| compound | case | method | remark | Ea from the adsorbed reactant [eV] | transition-state energy referenced to the vapor-phase reactant [eV] |
|---|---|---|---|---|---|
| elementary step BH2OC(CH3)(CHC(CH3)(O))(ads) → acac(ads) + BH2(ads) on the Mo(111) surface | acac: acetylacetonate | optB88-vdW//rev-vdW-DF2 | the same calculation in rev-vdW-DF2 missed its lab check | 0.24 | -2.61 |